Within r2SCAN meta-GGA, Mg3Zn3GeO8 [C2/m] is found to have a lattice constant a of 8.436 Å, a lattice constant b of 8.451 Å, a lattice constant c of 5.965 Å, a density of 5.181 g/cm³, a mean distance to the nearest neighbour of 2.012 Å and a β of the conventional cell of 134.9 °.
Within r2SCAN meta-GGA, ordered Ga0.5Al1.5PBi [R3m] is found to have a lattice constant a of 4.178 Å, a lattice constant c of 41.17 Å, a density of 5.048 g/cm³, a mean distance to the nearest neighbour of 2.490 Å, a shortest distance from Ga to its first shell of neighbours of 2.500 Å and a longest distance from Ga to its first shell of neighbours of 2.733 Å.